According to GGA-PBEsol, TaVRu₂ (No. 123) has a mean density of states in a window of roughly ±0.2 eV centred on E_F of 0.976 states/eV per atom, a ⟨v_F⟩ of 3.499 10⁵ m/s, a Voigt–Reuss–Hill shear modulus of 83.72 GPa, a Young's modulus (Voigt–Reuss–Hill average) of 227.8 GPa, a stiffness matrix element C11 of 432.4 GPa and a stiffness matrix element C12 of 161.2 GPa. At the r2SCAN+SOC level, the (001) surface plane of rock salt HfN (No. 225) (9.1 Å film) shows a mean density of states in a window of roughly ±0.2 eV centred on E_F of 0.441 states/eV per atom. At the r²SCAN level, the (001) surface plane of rock salt ZrN (6.8 Å film) shows a mean density of states in a window of roughly ±0.2 eV centred on E_F of 0.318 states/eV per atom. According to GGA-PBE, the (001) surface plane of WGeSi (No. 63) (7.0 Å film) has a mean density of states in a window of roughly ±0.2 eV centred on E_F of 0.615 states/eV per atom. At the GGA-PBE level, the (110) surface plane of HfTi₂N₃ (No. 139) (8.7 Å film) shows a mean density of states in a window of roughly ±0.2 eV centred on E_F of 0.485 states/eV per atom. At the GGA-PBEsol level, the (100) surface plane of Ni₂InBi (No. 31) (6.0 Å film) shows a mean density of states in a window of roughly ±0.2 eV centred on E_F of 0.690 states/eV per atom. According to GGA-PBEsol, the (100) surface of TiNiSi2 (Pmn21) (5.7 Å film) has a mean density of states in a window of roughly ±0.2 eV centred on E_F of 0.720 states/eV per atom. According to rev-vdW-DF2, a two-dimensional structure of CoCrS₂Br₂ (No. 25) (1 layer) (remark: doubtful) has a mean density of states in a window of roughly ±0.2 eV centred on E_F of 0.214 states/eV per atom and a spin polarisation of the electronic states near the Fermi level of 38.76 %. At the r²SCAN level, the (110) surface plane of B2 TiRu (13.1 Å film) shows a mean density of states in a window of roughly ±0.2 eV centred on E_F of 0.575 states/eV per atom. According to LDA, AuNiSn (I4/mmm) has a mean density of states in a window of roughly ±0.2 eV centred on E_F of 0.674 states/eV per atom. At the GGA-PBE level, HfVSe₂Te₂ (No. 6) shows a mean density of states in a window of roughly ±0.2 eV centred on E_F of 0.455 states/eV per atom, a spin polarisation of the electronic states near the Fermi level of 60.26 % and a maximum local spin moment of 1.902 Bohr magnetons. According to GGA-PBEsol, the (100) surface plane of Ti₃TaNi₂Al₆ (No. 10) (20.2 Å film) has a mean density of states in a window of roughly ±0.2 eV centred on E_F of 0.722 states/eV per atom. At the GGA-PBEsol level, the (100) surface plane of AuCu₂Sn (No. 40) (8.7 Å film) shows a mean density of states in a window of roughly ±0.2 eV centred on E_F of 0.260 states/eV per atom. According to WC, a (110) film of MgRh (about 11 Å thick, with Au for the outermost Rh) has a mean density of states in a window of roughly ±0.2 eV centred on E_F of 0.438 states/eV per atom. At the GGA-PBE level, the (010) surface of TiTaSi4 (Amm2) (7.1 Å film) shows a mean density of states in a window of roughly ±0.2 eV centred on E_F of 0.464 states/eV per atom. According to WC, the (110) surface plane of PtPdCo₂ (No. 47) (8.7 Å film) has a mean density of states in a window of roughly ±0.2 eV centred on E_F of 1.280 states/eV per atom, a spin polarisation of the electronic states near the Fermi level of -71.14 % and a maximum local spin moment of 1.997 Bohr magnetons. According to GGA-PBEsol, delta′-NbN (P63/mmc) has a mean density of states in a window of roughly ±0.2 eV centred on E_F of 0.206 states/eV per atom and a ⟨v_F⟩ of 4.713 10⁵ m/s. According to GGA-PBE, the (111) surface plane of antifluorite Ir₂P (9.7 Å film) (remark: doubtful: the k-mesh, or the interpolation on it, may be too coarse) has a mean density of states in a window of roughly ±0.2 eV centred on E_F of 0.341 states/eV per atom. At the AM05 level, the (001) surface plane of SrPtSi (No. 198) (9.8 Å film) shows a mean density of states in a window of roughly ±0.2 eV centred on E_F of 0.518 states/eV per atom. According to GGA-PBEsol, the (100) surface plane of Cu₂NiSn (No. 31) (6.4 Å film) has a mean density of states in a window of roughly ±0.2 eV centred on E_F of 0.519 states/eV per atom. According to GGA-PBEsol, a (11-20) surface slab of AlCu (about 8 Å thick, with Sn for the outermost Al) (remark: doubtful) has a mean density of states in a window of roughly ±0.2 eV centred on E_F of 0.340 states/eV per atom. According to PW91, the (100) surface plane of Ta₂NbC₃ (No. 12) (20.0 Å film) has a mean density of states in a window of roughly ±0.2 eV centred on E_F of 0.271 states/eV per atom. According to GGA-PBEsol, the (001) surface plane of TiSiGe (No. 13) (8.4 Å film) has a mean density of states in a window of roughly ±0.2 eV centred on E_F of 0.577 states/eV per atom. At the GGA-PBE level, the (001) surface plane of NiCu₂ (No. 139) (10.6 Å film) (remark: doubtful) shows a mean density of states in a window of roughly ±0.2 eV centred on E_F of 0.683 states/eV per atom. At the GGA-PBE level, the (010) surface of V3Mn (Cmmm) (8.5 Å film) (remark: doubtful) shows a mean density of states in a window of roughly ±0.2 eV centred on E_F of 1.268 states/eV per atom. According to GGA-PBEsol, the (001) surface of rock-salt SnAs (Fm-3m) (8.6 Å film) (remark: doubtful) has a mean density of states in a window of roughly ±0.2 eV centred on E_F of 0.650 states/eV per atom. At the GGA-PBEsol level, a (100) surface slab of AgIn (about 7 Å thick (on the ordered crystal's own axes), with Bi for the outermost In) (remark: doubtful) shows a mean density of states in a window of roughly ±0.2 eV centred on E_F of 0.391 states/eV per atom. At the GGA-PBEsol level, tetragonal CrB shows a mean density of states in a window of roughly ±0.2 eV centred on E_F of 0.521 states/eV per atom. At the LDA level, the (110) surface of TiReFeCo (P4mm) (6.2 Å film) shows a mean density of states in a window of roughly ±0.2 eV centred on E_F of 1.519 states/eV per atom, a spin polarisation of the electronic states near the Fermi level of -25.30 % and a maximum local spin moment of 1.402 Bohr magnetons. At the GGA-PBE level, the (001) surface plane of Mo (No. 229) (7.8 Å film) shows a mean density of states in a window of roughly ±0.2 eV centred on E_F of 1.365 states/eV per atom. According to GGA-PBEsol, a (10-10) film of TaN (about 8 Å thick, with Zr for the outermost Ta) has a mean density of states in a window of roughly ±0.2 eV centred on E_F of 0.402 states/eV per atom. At the PBE+D3(BJ) level, InAlTe₃ (No. 8) shows a mean density of states in a window of roughly ±0.2 eV centred on E_F of 0.279 states/eV per atom.